Simulation summary

formula  symmetry  functional  shear modulus [GPa]  modulus of elasticity [GPa]
Eu2H3Cl  #164  r2SCAN meta-GGA  28.1  70
Cu4Be3B3S10  #5  DFT (PBE)  53  135
PbC6ClF  #1  r²SCAN+rVV10  53  133
CaHfN2  #166  r2SCAN meta-GGA  141.3  336